Computed values

When monoclinic La8P4Se2S in No. 12 (-2.4% [010] uniaxial strain, lateral dimensions fixed) is calculated with PBEsol, the density of states N(E) averaged over approximately EF ± 0.4 eV is 0.578 states/eV per atom, the energy difference ΔE with respect to the unstrained lattice is 9.045 meV atom⁻¹ and the stress along the uniaxial loading direction (positive for tension) is -4.520 GPa.
When tetragonal Sn4GeTe5 in No. 79 (under biaxial strain of +1% in the (001) plane) is calculated with r2SCAN, the hole conductivity effective mass (directional harmonic mean) is 0.122 m₀, the energy difference ΔE with respect to the unstrained lattice is 2.202 meV atom⁻¹ and the mean in-plane stress (negative in compression) is 1.171 GPa.
We ran mTASK on monoclinic C8H6N2S6 in No. 14 (at 2 GPa) and found that its hole conductivity effective mass (directional harmonic mean) is 1.044 m₀.
When orthorhombic Pt2FeSi in No. 69 is calculated with PET-OMat-S (machine-learned potential), the Hill shear modulus is 59.76 GPa, the Young's modulus (Voigt–Reuss–Hill average) is 160.9 GPa, the Voigt-Reuss-Hill Poisson ratio ν_VRH is 0.346, the longitudinal sound speed in the polycrystalline material is 4.244 km s⁻¹, the vt (polycrystal) is 2.060 km s⁻¹ and the θD^el is 286.1 K.
When monoclinic AuZn5 in No. 11 is calculated with GAM, the density of states N(E) averaged over approximately EF ± 0.4 eV is 0.257 states/eV per atom.
We ran HSE06 on trigonal Sc4Ni6SiGe in No. 164 (uniaxially strained by +1.6% along [11-20]) and found that its calculated E_gap is 0.00 eV.
We ran r2SCAN on tetragonal Fe3N2 in No. 139 and found that its density of states N(E) averaged over approximately EF ± 0.2 eV is 0.660 states/eV per atom, its spin polarization ratio near the Fermi energy is -42.18 % and its maximum spin magnetic moment on a single atom is 2.488 Bohr magnetons.
When Hf2Zr2RuRh3 in Pm (Amm2 order with 20% unlike pairs) is calculated with r2SCAN, the lattice constant a is 3.285 Å, the unit-cell edge length b is 4.396 Å, the c lattice constant is 9.958 Å, the volumetric mass density is 11.11 g cm⁻³ and the mean NN distance is 2.685 Å.